Calculated properties

compound  system  theory  ¹⁴N Fermi contact hyperfine constant [MHz]  ¹⁴N anisotropic hyperfine constant b (A∥ = a + 2b) [MHz]  C$_{Q}$(¹⁴N) [MHz]  electric field gradient asymmetry parameter  spin-up minus spin-down electron count in the atom's Voronoi cell [electrons]  atomic s spin population ρ$_{s}$ (PAW sphere) [electrons]
AlN  N-N pair (N$_{i}$–N$_{i}$), charge -1, spin 1/2, about C1 symmetry, nucleus: N with 1 N at 1.33 Å and 3 Al at 1.90 to 2.04 Å, part of the defect and with the most spin  HSE06 hybrid DFT  16.5  28.3  -5.30  0.42  0.476  0.012